DFT results

| Compound | Space group | Case | Theory | Remark | Ionization potential [eV] |
|---|---|---|---|---|---|
| AlGa2PAs2 | P3m1 | (11-20) surface plane, 5.9 Å film | PBEsol+D3 | - | 5.21 |
| Bi2InSbTe6 | - | neutral Te vacancy (site 5 of 6) in a sheet, 20-atom cell | LAK | doubtful | 4.64 |
| NiWO4 | P2/c | (001) surface, 4.9 Å film | DFT-HSE06 | - | 8.25 |
| W2SSe3 | C2/m | 2D slab, 2 layers | PBE+D3(BJ) | - | 5.23 |
| Al2O3 | R3m | (11-20) surface plane, 9.1 Å film | HSE06@PBE | - | 8.05 |
| Al2Ga2GeO8 | C2/m | (001) surface plane, 15.2 Å film | DFT (LDA) | - | 7.02 |
| LiBO2 | P21/c | (010) surface, 4.4 Å film | HSE06@PBE | - | 8.74 |
| cubic InN | - | (110) surface plane, 7.1 Å film | DFT (LDA) | - | 5.55 |